## Ti2CN (I41/amd), F trapped at a vacancy of Ti, F next to 5 Ti and 1 C, host C displaced off the lattice sites
r²SCAN results
minimum F-Ti distance: 2.24 angstrom
minimum F-C distance: 2.90 angstrom
F–vacancy distance (vacancy on the nearest ideal C site): 0.04 angstrom
d(F–nearest vacant Ti site): 2.2 angstrom